Simulation summary

PbCu₂Mn₂Fe₂S₇ [C2, No. 5] by r2SCAN meta-GGA => formation energy -0.66 eV/atom
CsLuPoTe [I212121] by HSEsol => net magnetic moment 0.00 μB/atom